SiO2(101) (α-cristobalite, single SiOH: 4.9 nm⁻²), C atom (bonded to 2 H and 2 C; one of 2 alike) of intact adsorbed Mg(EtCp)2, adsorption density 0.61 nm⁻² by r2SCAN+rVV10 → minimum C–H bond length 1.09 Å, largest bonded C–H distance 1.10 Å, min. C-C bond distance 1.50 Å, d_max(C–C) 1.53 Å, vertical offset Δz from the highest non-H atom of the pre-adsorption surface 2.3 Å